| crystal | space group | system | theory | result |
|---|---|---|---|---|
| Zr3MgP | Pm-3m, cubic | - | MS2 | density of states within about 0.2 eV of the Fermi level 0.640 states/eV per atom |
| ZnBaTe2O7 | Ama2, orthorhombic | -3% biaxial strain in the (001) plane, other dimensions held | DD-r2SCANH | calculated smallest direct gap 4.872 eV |
| Ca4LiB3N6 | Im-3m, cubic | - | SOGGA11-X | calculated smallest direct gap 6.098 eV |
| RhNb | P2/m, monoclinic | at 6 GPa | PET-OMat-S (machine-learned potential) | lowest optical phonon at the zone centre (negative if imaginary) 88.56 cm⁻¹ |